potassium tetrafluorogallate (KGaF$_{4}$) (#119), (100) face, 14.9 Å film by LDA (remark: doubtful: it includes the strain energy of another functional's geometry) -> specific surface energy 0.12 J/m²
vacancy-ordered double perovskite Rb2TiCl6 (Fm-3m), (111) surface, 5.7 Å film by PET-OMat-S (machine-learned potential) -> specific surface energy 0.05 J/m²
hcp cobalt metal(0001) slab (#194), 12.1 Å film by MACE-MPA-0 (machine-learned potential) -> specific surface energy 2.27 J/m² [experiment: Co (β (HCP), P63/mmc): mean surface energy 2.1 J/m²]
cubic gallium monophosphide(110) slab, 5.8 Å film by PBE -> specific surface energy 0.79 J/m² [experiment: surface energy 1.9 J/m² (zinc-blende, (110) face)]
CuSnO$_{2}$(100) slab (#129), 7.7 Å film by revPBE+D3(BJ) (remark: doubtful: it includes the strain energy of another functional's geometry) -> specific surface energy 0.71 J/m²
gamma-aluminium hydride(010) slab, 7.4 Å film by MACE-MPA-0 (machine-learned potential) -> specific surface energy 0.29 J/m²
In2AlAsSb2 (P3m1), (11-20) surface, 8.8 Å film by PBE (remark: doubtful: it includes the strain energy of another functional's geometry) -> specific surface energy 0.32 J/m²
SnFeRu$_{2}$(110) slab (#225), 6.5 Å film by r2SCAN (remark: doubtful: it includes the strain energy of another functional's geometry) -> specific surface energy 2.01 J/m²
Ni$_{2}$FeMn(100) slab (#119), 7.1 Å film by PBEsol (remark: doubtful: it includes the strain energy of another functional's geometry) -> specific surface energy 2.79 J/m²
PtNiGe2 (Pmc21), (010) surface, 11.9 Å film by PET-OMat-S (machine-learned potential) -> specific surface energy 1.45 J/m²
NbTiN$_{2}$(11$\bar{2}$0) slab (#187), 4.4 Å film by MACE-MPA-0 (machine-learned potential) -> specific surface energy 2.51 J/m²
ZrC (R3m), (11-20) surface, 8.2 Å film by PBE -> specific surface energy 1.75 J/m² [experiment: ZrC (Fm-3m): mean surface energy 0.9 J/m²]